With rev-vdW-DF2, we obtain for an ordered monolayer of the carboxylic acid C13H26O2 (R-COOH → RCOO* + ½ H2, R = dodecyl) on bare Ir(111) substrate (4.49 molecules/nm², 2 per cell) (remark: this kind of calculation missed its lab check; such tilts were far too large) a tail tilt ⟨θ⟩ from the surface normal of 38.5 deg.
With rev-vdW-DF2, we obtain for an ordered monolayer of the phosphonic acid C12H24F3O3P (R-PO(OH)2 → RPO3H* + ½ H2, R = 12,12,12-trifluorododecyl) on bare Pt(111) (4.28 molecules per nm², 2 per cell) (remark: this kind of calculation missed its lab check; such tilts were far too large) a tail tilt ⟨θ⟩ from the surface normal of 38.5 deg.
With rev-vdW-DF2, we obtain for an ordered monolayer of the carboxylic acid C12H24O3 (R-COOH → RCOO* + H*, R = 11-hydroxyundecyl, H* on a surface anion) on bare anatase TiO2(101) (3.45 molecules per nm², 2 per cell) (remark: this kind of calculation missed its lab check; such tilts were far too large) a tail tilt ⟨θ⟩ from the surface normal of 50.5 deg.
With rev-vdW-DF2, we obtain for an ordered monolayer of the alcohol C10H5F17O (R-OH → RO* + ½ H2, R = 1H,1H,2H,2H-perfluorodecyl) on bare Co(0001) substrate (3.81 molecules/nm², 2 per cell) (remark: this kind of calculation missed its lab check; such tilts were far too large) a tail tilt ⟨θ⟩ from the surface normal of 27 deg.
Calculations on an ordered monolayer of the phosphonic acid C7H9O3P (R-PO(OH)2 → RPO3H* + ½ H2, R = benzyl) on bare Ag(111) substrate (4.63 molecules/nm², 2 per cell) with rev-vdW-DF2 (remark: this kind of calculation missed its lab check; such tilts were far too large) yield a tail tilt ⟨θ⟩ from the surface normal of 21.5 deg.
With rev-vdW-DF2, we obtain for an ordered monolayer of the carboxylic acid C8H8O2 (R-COOH → RCOO* + ½ H2, R = benzyl) on bare Au(111) substrate (3.92 molecules/nm², 2 per cell) (remark: this kind of calculation missed its lab check; such tilts were far too large; without the herringbone reconstruction) a tail tilt ⟨θ⟩ from the surface normal of 68 deg.